We ran r2SCAN+rVV10 on P6/mmm HfB2(0001) on P-3m1 Ge2As2Te5(0001) (remark: this method failed a lab check: work of separation) and found that its work of separation is 2.17 J/m2.
When the YB2(10-11)/Na3As(0001) interface is calculated with r2SCAN+rVV10, the shortest distance across the interface is 2.24 angstrom and the interface dipole (ID) is 1.56 eV.